{"compound": "AlSb", "space_group": "F-43m", "system": "interstitial Na", "method": "HSE06", "remark": "a lower state may be missing; this method missed its lab check", "most positive stable charge state [e]": 1, "q_min (lowest stable charge state) [e]": 0.00}
{"compound": "zirconium orthosilicate", "space_group": "I41/amd", "system": "bismuth substitutional on zirconium", "method": "r2SCAN with HSE06 band edges", "remark": "this method missed its lab check", "most positive stable charge state [e]": 1, "q_min (lowest stable charge state) [e]": -1}
{"compound": "cubic diamond (carbon)", "system": "substitutional barium dopant", "method": "r2SCAN with HSE06 band edges", "most positive stable charge state [e]": 2, "q_min (lowest stable charge state) [e]": -2}
{"compound": "cristobalite-like germanium diselenide", "space_group": "I-42d", "system": "oxygen in an interstitial position", "method": "DD-RSH-CAM", "remark": "a lower state may be missing; this method missed its lab check", "most positive stable charge state [e]": 2, "q_min (lowest stable charge state) [e]": -2}
{"compound": "c-boron arsenide", "system": "magnesium substitutional on boron", "method": "HSE06", "remark": "a further charge may be stable; not checked against measurements", "most positive stable charge state [e]": 0.00, "q_min (lowest stable charge state) [e]": -1}
{"compound": "monoclinic ZrO2", "space_group": "P21/c", "system": "Na on Zr's site", "method": "DD-RSH-CAM", "remark": "a further charge may be stable", "most positive stable charge state [e]": 1, "q_min (lowest stable charge state) [e]": -3}
{"compound": "wurtzite BeO", "space_group": "P63mc", "system": "B on Be's site", "method": "r2SCAN with HSE06 band edges", "remark": "this method missed its lab check", "most positive stable charge state [e]": 1, "q_min (lowest stable charge state) [e]": -1}
{"compound": "indium(III) arsenide", "system": "zinc substitutional on indium", "method": "HSE06", "remark": "this method missed its lab check", "most positive stable charge state [e]": 0.00, "q_min (lowest stable charge state) [e]": -1}